Simulation summary

cobalt monosilicide in P213, No. 198, decohesion between adjacent (100) planes, B20-type, cleaved between planes 1.28 Å apart, both surfaces Co+Si terminated / r2SCAN (remark: r2SCAN probably overstates the clean faces' magnetism) / rigid separation energy (at a rigid opening of 1.05 Å): 2.898 J/m² / rigid separation energy (at a rigid opening of 1.4 Å): 3.513 J/m² / rigid separation energy (at a rigid opening of 1.9 Å): 3.925 J/m² / rigid separation energy (at a rigid opening of 2.6 Å): 4.157 J/m² / rigid separation energy (at a rigid opening of 3.6 Å): 4.277 J/m² / rigid separation energy (rigidly separated, far apart): 4.327 J/m²
BAs (space group F-43m) doped with C to 2.3×10²¹ cm⁻³ (6.25% substitution of As), periodic dopants in charge state q = 0, undoped lattice parameters from r2SCAN, w/o SOC / LAK on r2SCAN geometries (remark: not checked against measurements) / dopant scattering potential for holes (rms matrix element times cell volume, between states 0.93 Å⁻¹ apart and 0.52 eV from the band edge): 24 eV Å³
Be-substituted rocksalt SrO (4 Be_Sr per 16-f.u. cell), one quasi-random atomic arrangement, lattice vectors frozen at their stress-free values, symmetry P1, pseudo-cubic axes a, b, c from shortest to longest, one domain at 0 K / LDA (remark: not checked against measurements) / permittivity between fields of ±1 MV/cm (along b): 12.9 / polarization induced by 1 MV/cm (along b): 1.05 μC/cm² / energy density stored at 1 MV/cm (along b): 0.53 J/cm³
free-standing α-PbO2-type (Pbcn) GeO2(110) slab with 4 cation layers, H2O adsorbed on both surfaces at 3 per 33 Å² each, indexed to lattice parameters 4.3, 5.3 and 4.8 Å / r2SCAN+rVV10 (remark: not checked against measurements) / mean cation Bader charge in cation layer 1 (counted from the surface, mean of both faces): 2.58 e / mean cation Bader charge in cation layer 2 (counted from the surface, mean of both faces): 2.59 e
amorphous In-Ga-Zn oxide (In:Ga:Zn = 3:2:1), O atom (bonded to 1 In and 3 Ga; 2.42 Å from the defect) at interstitial H (charge -1; as H on metal; nearest metals In at 1.8 Å, Ga at 2.0 Å, Zn at 2.0 Å, Ga at 2.8 Å and Ga at 3.1 Å) / LAK on r2SCAN geometries (remark: such values missed their lab check; a learned potential made the glass; usually not the lowest form at this charge) / quadrupole coupling C_Q of ¹⁷O: 4.75 MHz
gas-phase ligand exchange Ti(CH3)2Cp2 + Zn(C2H5)2 → Ti(C2H5)(CH3)Cp2 + Zn(C2H5)(CH3) / ωB97X-D3(BJ) / activation entropy at 298 K and 1 bar (from separated reactants, singlet path): -224.4 J/(mol K) / zero-point contribution to the activation enthalpy (from separated reactants, singlet path): 10.9 kJ/mol
hafnium dioxide in Pca21, No. 29, tantalum atom occupying a hafnium lattice site, charge 0, spin 1/2, about C1 symmetry, nucleus: Ta with 7 O at 2.02 to 2.25 Å, part of the defect and with the most spin / PBEsol on HSE06 geometries (remark: transition-metal guests' couplings missed their lab check; much of the isotropic part may be the PAW potential's error; the PAW potential made test molecules' isotropic parts too large; the electron may be partly the host's own; the orbital term is left out, and may be large; the isotropic part lacks core polarization) / isotropic ¹⁸¹Ta hyperfine coupling a: -276 MHz
amorphous Ga2O3, O atom (bonded to 3 Ga; 3.68 Å from the defect) at an O vacancy holding one H (charge -1; as H on metal; the missing O was bonded to 3 Ga; nearest metals Ga at 2.0 Å, Ga at 2.0 Å, Ga at 2.6 Å, Ga at 2.7 Å and Ga at 3.0 Å) / LAK on r2SCAN geometries (remark: such values missed their lab check; a learned potential made the glass; metals trap two of the electrons) / quadrupole coupling C_Q of ¹⁷O: 5.07 MHz
gallium monoarsenide, tin-hydrogen pair (Sn(Ga)–H(i)), charge +1, spin 1/2, about C3v symmetry, nucleus: As with 3 Ga at 2.47 Å and 1 Sn at 2.60 Å, 2.6 Å from the atom with the most spin, mean of 3 alike / HSE06 (remark: this charge is never the stable one; the isotropic part lacks core polarization; in a test radical the isotropic part was over 25% off the all-electron value) / isotropic ⁷⁵As hyperfine coupling a: 28.4 MHz / axial ⁷⁵As hyperfine coupling b (A∥ = a + 2b): 27.1 MHz
the gas-phase dissociative ionization e⁻ + ScCl3(OMe2) → ScCl2(OMe2)⁺ + Cl + 2 e⁻ / CCSD(T)//ωB97X-D3(BJ) (remark: not checked against measurements) / thermochemical threshold energy at 0 K: 11.32 eV
HBr + AlCl2(NH2)(H2O) → NH3 + AlBrCl2(H2O) (in water), purely implicit solvation in pure water, undissociated molecules at 1 M / PBE0-D3(BJ)/SMD//B3LYP-D4 (remark: checked against only a few measurements) / Gibbs energy of reaction at 25 °C: 6.6 kJ/mol
the aqueous cleavage of the Si-Si bond of SiF3-SiH(SiH3)2 (a cluster model of silicon) by F⁻, 3 further explicit waters, etchant at 1 mol/L, an alternative to the lowest path found, associative path / LC-ωPBE-D3(BJ)/SMD//B3LYP-D4 (remark: this method missed its lab check; rough, as a constrained structure stands in for a saddle) / Gibbs energy barrier at 25 °C (largest rise from the reactants or any minimum reached first): 77.2 kJ/mol
amorphous In-Ga oxide (In:Ga = 2:1), O atom (neighbours Ga at 1.88 Å (which has 4 O), In at 2.09 Å (5 O), In at 2.13 Å (5 O); 2.59 Å from the defect) at an O vacancy (charge +2; the missing O was bonded to 4 In; nearest metals In at 2.1 Å, In at 2.2 Å, In at 2.4 Å, In at 2.7 Å and In at 3.2 Å), 1 eV broadening, energy scale calibrated to ZnO's measured peak / r2SCAN with half a core hole (remark: not checked against measurements; a learned potential made the glass) / peak cross-section of the O K-edge absorption (1st of 3 peaks): 0.94 Mb / peak cross-section of the O K-edge absorption (2nd of 3 peaks): 0.87 Mb / peak cross-section of the O K-edge absorption (3rd of 3 peaks): 0.75 Mb
cubic scandium(III) oxide in Ia-3, No. 206, interstitial potassium, μi = μi(pure element) for every species / HSE06 (remark: a lower state may be missing; not checked against measurements) / formation energy with Fermi level in mid gap: 3.89 eV / most stable charge with Fermi level in mid gap: 1 e / formation energy with Fermi level at valence band top (charge +1): 1.03 eV / formation energy with Fermi level at valence band top (charge 0): 5.93 eV
a-GaZnO (Ga:Zn = 2:1), Ga atom (bonded to 4 O at 1.85 to 1.93 Å), no defects, quench #4 / r2SCAN with semicore states (remark: such values missed their lab check; a learned potential made the glass) / quadrupole coupling C_Q of ⁷¹Ga: 14.7 MHz
layered hexagonal phase of Zn0.67Mg0.33O with a strontium cation fraction of 16.7%, constrained to stay flat, fully relaxed Zn24Mg16Sr8O48 supercell, one special quasi-random structure / r2SCAN+rVV10 / effective coordination number of Zn: 4.2 / mean bond length of Zn: 2.037 Å / effective coordination number of Mg: 4.5 / mean bond length of Mg: 2.045 Å / effective coordination number of Sr: 4.9 / mean bond length of Sr: 2.360 Å
GaAl3P4 in P-43m, No. 215, antimony atom occupying an aluminum lattice site, alloy with ordered site occupancies / r2SCAN with HSE06 band edges / zero phonon line (hole capture at charge +1): 1.20 eV / relaxation energy (hole capture at charge +1): 0.23 eV / mean phonon energy (hole capture at charge +1): 39 meV / lower bound on the Huang Rhys factor (hole capture at charge +1): 6.0 / classical barrier to nonradiative capture (hole capture at charge +1): 0.99 eV / emission width at 300 K (hole capture at charge +1): 0.28 eV
β-PbF2(111) surface, ligand transfer F* + AlCl(CH3)2 → Cl* + AlF(CH3)2, which hands Cl to a top Pb atom (originally bonded to 7 F), 1.35 nm² surface cell / HSE06-D3(BJ)//r2SCAN+rVV10 (remark: not checked against measurements; may include a rearrangement of the surface) / reaction energy (from the most strongly bound state found to the separated products): 2.24 eV
bixbyite In2O3 in Ia-3, Mg on In's site next to Sn on In's site, charge +1, spin 1/2, on the In site with 6 O at a mean 2.18 Å and the In site with 6 O at a mean 2.19 Å, about C1 symmetry, nucleus: In with 6 O at 2.16 to 2.29 Å, 2.29 Å from the atom with the most spin / r2SCAN on HSE06 geometries (remark: the isotropic part lacks core polarization) / isotropic ¹¹⁵In hyperfine coupling a: -59.6 MHz / axial ¹¹⁵In hyperfine coupling b (A∥ = a + 2b): -2.07 MHz
amorphous indium gallium zinc oxide with an atomic ratio of In:Ga:Zn = 3:1:1, O atom (bonded to 2 In and 2 Zn; 3.52 Å from the defect) at an O vacancy (charge +2; the missing O was bonded to 2 In and 2 Zn; nearest metals Zn at 2.1 Å, In at 2.2 Å, In at 2.4 Å, Zn at 3.1 Å and In at 3.8 Å) / r2SCAN (remark: not checked against measurements; a learned potential made the glass; without the cell's charged background, about 0.2 eV higher per unit of positive charge; with the core hole its sign may differ) / initial-state O 1s binding-energy shift (relative to its element's mean in the defect-free film): -0.23 eV / initial-state O 1s binding-energy shift (relative to the same atom without the defect): -0.13 eV
non-crystalline SiCN hydrogenated to 21 at.% H (cell formula Si46N32C26H28), reaction Si-H + H2 → Si-H + H2 of one molecule with one Si-H bond, one typical site, r(Si–H) = 1.46 Å, CN of attacked Si = 1 H + 3 N, CN of leaving H = 1 Si / r2SCAN+rVV10 (remark: the glass is a bond-switching model; other bonds change too; this glass's gap and easiest reactions may be those of defects) / zero-point correction to the transition-state energy (relative to the free gas and the empty glass): 0.11 eV
gaseous C2H5, name: ethyl radical / binary-encounter-Bethe (BEB) theory on G0W0 levels//ωB97X-D3(BJ) (remark: not checked against measurements) / total electron-impact ionization cross section at 70 eV: 6.14 Å² / total electron-impact ionization cross section at 100 eV: 5.93 Å² / total electron-impact ionization cross section at 200 eV: 4.64 Å² / total electron-impact ionization cross section at 500 eV: 2.69 Å² / total electron-impact ionization cross section at 1000 eV: 1.62 Å²
zinc-blende boron monophosphide, interstitial platinum / DD-RSH-CAM (remark: a lower state may be missing; spin-orbit coupling matters here, and is left out; less sure for a partly filled d or f shell; a charge may not be stable; this method missed its lab check) / transition level above valence band (+2/+1): 0.15 eV / transition level below conduction band (+2/+1): 1.81 eV
H-passivated Si(111) (one H per top Si) with 3.5 per nm² of supplementary H, recoil ejection of H from the surface, H knocked outward at 0° to the surface normal, no atom higher, 1 H-Si bond to the substrate, 1.15 nm² supercell at 0 K / r2SCAN molecular dynamics (remark: this method missed its lab check on differences between elements' cohesive energies; from the kinematics of one elastic head-on hit from behind, so not a sputtering threshold) / minimum He ion energy to give the threshold recoil: 6.23 eV / minimum Ne ion energy to give the threshold recoil: 22.1 eV / minimum Ar ion energy to give the threshold recoil: 41.7 eV / minimum Kr ion energy to give the threshold recoil: 85.3 eV / minimum Xe ion energy to give the threshold recoil: 132 eV / minimum electron energy to give the threshold recoil: 1.84 keV